Computed values

- pristine Cu(111), surface Cu atom (bonded to 9 Cu, and to O of the adsorbate; 0.1 Å above the adsorbate-free surface's top heavy atom; one of 2 alike) beside reacted SO2Cl2 (split into O2S (on Cu) and 2 × Cl (on Cu)), coverage 1.14 per nm²: r²SCAN+rVV10 (remark: other products may be lower) shortest Cu–Cu bond 2.50 Å, largest bonded Cu–Cu distance 2.62 Å, r(Cu_surf–O_ads) 2.02 Å